Computed values

compound, symmetry, theory, result
As2CuRhSr, I-4m2, r²SCAN, elastic modulus c11 134 GPa; elastic modulus c12 39.8 GPa; elastic modulus c13 44.9 GPa; elastic modulus c33 40.7 GPa; elastic modulus c44 34.4 GPa; elastic modulus c66 22.4 GPa
CaCu2F8Pb, I-4, r²SCAN, closest Cu–F contact distance 1.89 Å; closest Ca–F contact distance 2.32 Å; closest Pb–F contact distance 2.48 Å
PdPt3Sb4Sr2, P-4m2, r²SCAN, number of electrons in occupied 4d states per Pd atom 9.4; barycentre of the filled part of the Pd 4d band referenced to the Fermi energy -3.07 eV; number of electrons in occupied 5d states per Pt atom 9.2; barycentre of the filled part of the Pt 5d band referenced to the Fermi energy -3.60 eV; number of electrons in occupied 5s states per Sb atom 1.7; barycentre of the filled part of the Sb 5s band referenced to the Fermi energy -9.83 eV
Pt2Sc3Si4, C2/m, r²SCAN, closest Pt–Si contact distance 2.34 Å; closest Sc–Si contact distance 2.75 Å
FePd6Sc, Fm-3m, r²SCAN, calculated band-gap energy 0.0 eV
As2Mn2Ra, I4/mmm, r²SCAN+rVV10, average net Bader charge per Ra atom 1.40 e; average net Bader charge per Mn atom 0.77 e; average net Bader charge per As atom -1.47 e
Cu2O4Y, I41/a, r²SCAN, effective mass of conduction electrons within the a–b plane 1.3 m_e; electron effective mass me* along the c direction 0.94 m_e
Rb2NaNpCl6, P21/c, r²SCAN+U, centre of gravity of the occupied Cl 3p states with respect to the top of the valence band -3.11 eV
MnNi4P3Y2, P-4m2, r²SCAN, formation energy from the elements -1.0 eV atom⁻¹
FeSc2Sn2, C2/m, r²SCAN, Drude plasma energy ħΩ_p 1.92 eV; rms electron group velocity at EF 2.50 ×10⁵ m/s; bulk resistivity × electron mean free path 37.1 ×10⁻¹⁶ Ω m²; lowest free-carrier plasma energy 0.84 eV; Drude plasma energy (maximum over directions) 2.54 eV; ρ × λ (best axis) 22.5 ×10⁻¹⁶ Ω m²
In2SnBi, Pmmn, r²SCAN+rVV10, electronic density of states at the Fermi level N(EF) 0.41 per eV per atom
CsNaS3Ti, C2/c, r²SCAN+rVV10, electron effective mass along a direction 20° from [101] 0.60 m_e; electron effective mass along a direction 17° from [10−1] 1.1 m_e; electron effective mass me* along the b direction 20 m_e
AuInSc, P63/mmc, r²SCAN, spectral width of the indefinite-permittivity range 0.00 eV; average interband contribution to Im(ε) in the 800–2500 nm range 22
high-temperature barium metagermanate, -, r²SCAN, average net Bader charge per Ba atom 1.65 e; average net Bader charge per Ge atom 2.40 e; average net Bader charge per O atom -1.35 e
AlNi2Y, P63/mmc, r²SCAN, elastic modulus c11 198 GPa; elastic modulus c12 85.5 GPa; elastic modulus c13 55.4 GPa; elastic modulus c33 127 GPa; elastic modulus c44 36.9 GPa
O3PtSr2, Immm, r²SCAN, effective mass of electrons 0.42 m_e
CuCmOTe, P4/nmm, r²SCAN, average net Bader charge per Cu atom 0.23 e; mean net Bader charge per curium atom 1.97 e; average net Bader charge per O atom -1.34 e; average net Bader charge per Te atom -0.87 e
Cs2TiI4Cl2, C2/m, HSE06, calculated smallest direct gap 2.01 eV; calculated band gap with SOC 1.79 eV; calculated smallest same-k valence-to-conduction gap with SOC 1.83 eV
PdTaTe5, Cmcm, r²SCAN+rVV10, formation energy from the elements -0.4 eV atom⁻¹
BiO6RuSr2, C2/m, r²SCAN, closest Ru–O contact distance 1.96 Å; closest Bi–O contact distance 2.30 Å; closest Sr–O contact distance 2.51 Å
In3Sr, Pmmn, r²SCAN, wavelength of the reflectance dip 600 nm; reflectance R(λ_dip) 63 %
CuAu2Sn4, C2/m, r²SCAN, mean Bader atomic volume of copper 14.6 Å³; mean Bader atomic volume of gold 24.7 Å³; mean Bader atomic volume of tin 23.7 Å³
Ag3Au2Mg, R32, r²SCAN, cell volume per atom 17 Å3/atom
Au2Sn3, C2/m, r²SCAN, closest Au–Sn contact distance 2.72 Å